transition-state theory on rev-vdW-DF2//r²SCAN+rVV10 gives the reaction N-H* + MoCl5 → N-MoCl4* + HCl at a full inhibitor layer of octylphosphonic acid (bound by OctPO3H2 + NH2* → PC8H18O3* + NH3; 4.3 per nm²), less one molecule per cell, on amorphous Si3N4 with 4.3 NH2 and 4.3 NH per nm² (1.16 nm² cell, gas at 10 Pa) (remark: not checked against measurements; a higher saddle may lie on the way; from a constrained structure, not a true saddle; its edge-sharing tetrahedra may be unusually reactive; one patch of a glass that a learned potential made; the reference layer relaxed to a lower form; the slab has a lower form; with estimated vibrations) a log10(net TOF / s⁻¹) at 250 °C, without competing reactions of -32.1, a log10(net TOF / s⁻¹) at 400 °C, without competing reactions of -25.4 and a log10(net TOF / s⁻¹) at 550 °C, without competing reactions of -21.1.

transition-state theory on optB88-vdW//r²SCAN+rVV10 predicts that the reaction SiMe3(NMe2) → C5H14NSi* + H* (by C-H scission; SiMe3(NMe2) = (dimethylamino)trimethylsilane) on non-crystalline RuO2 skin on Ru(0001) carrying 3.8 OH groups per nm² (native oxide of ruthenium, modelled) (1.57 nm² supercell, gas pressure 10 Pa) (remark: r2SCAN+rVV10 missed its lab check on sticking probabilities; a by-product's leaving isn't counted; includes a change of the surface's moments; includes a rearrangement of the surface; its electronic state is in doubt; one patch of a glass that a learned potential made; with estimated vibrations) has a log10(net TOF / s⁻¹) at 150 °C, without competing reactions of 0.9, a log10(net TOF / s⁻¹) at 250 °C, without competing reactions of 1.2, a log10(net TOF / s⁻¹) at 350 °C, without competing reactions of 0.9 and a log10(net TOF / s⁻¹) at 450 °C, without competing reactions of 0.1.

transition-state theory on r²SCAN+rVV10 predicts that the reaction O-[C3H9Si]* + Ru(EtCp)2 → O-Ru(EtCp)* + [C3H9Si]EtCp (Ru(EtCp)2 = bis(ethylcyclopentadienyl)ruthenium) at a full inhibitor layer of (dimethylamino)trimethylsilane (bound by SiMe3(NMe2) + H* → SiC3H9* + C2H7N; 2.8 per nm²), less one molecule per cell, on Cu2O(100) with 5.6 bridging OH per nm² (a model of copper's native oxide) (1.43 nm² cell, gas at 10 Pa) (remark: not checked against measurements; from a constrained structure, not a true saddle; the final products' energy is unknown; with estimated vibrations) has a log10(net TOF / s⁻¹) at 150 °C, without competing reactions of -51.9, a log10(net TOF / s⁻¹) at 250 °C, without competing reactions of -42.3 and a log10(net TOF / s⁻¹) at 350 °C, without competing reactions of -35.7.

transition-state theory on r²SCAN+rVV10 predicts that the reaction Hf(OtBu)4 → Hf(OtBu)3* + OtBu* (Hf(OtBu)4 = tetrakis(tert-butoxo)hafnium) at a full inhibitor layer of butanal (bound by butanal → C4H7O* + ½ H2; 4.0 per nm²), less one molecule per cell, on clean W(110) surface (1.48 nm² supercell, gas pressure 10 Pa) (remark: not checked against measurements; from a constrained structure, not a true saddle; with estimated vibrations) has a log10(net TOF / s⁻¹) at 150 °C, without competing reactions of -26.2, a log10(net TOF / s⁻¹) at 250 °C, without competing reactions of -22.6 and a log10(net TOF / s⁻¹) at 350 °C, without competing reactions of -20.6.